clean Mo(110), MoO2Cl2 adsorbed on a full inhibitor layer of trimethoxy(phenyl)silane (bound by SiPh(OMe)3 → SiC9H13O3* + ½ H2; 1.3 per nm²), lateral cell area 1.54 nm², under 10 Pa of gas
functional: transition-state theory on r2SCAN+rVV10
remark: not checked against measurements; with estimated vibrations
log₁₀ of the equilibrium fractional surface coverage of the undissociated molecule at 400 °C, reactions excluded: 0.0

clean Cu(111), p-toluidine adsorbed, lateral cell area 0.88 nm², under 10 Pa of gas
functional: transition-state theory on optB88-vdW//r2SCAN+rVV10
remark: not checked against measurements
log₁₀ of the equilibrium fractional surface coverage of the undissociated molecule at 250 °C, reactions excluded: -3.8